r2SCAN+rVV10 run on RbFeSBr2 (space group Cmcm) finished: total magnetic moment per atom = 0.00 μB per atom
r2SCAN+rVV10 run on Rb₂Ag₂SiTe₄ (space group P2/c, monoclinic) finished: density = 5.23 g/cm3, energy above the lowest-energy combination of other phases = -3 meV/atom, E_coh = 3.11 eV/atom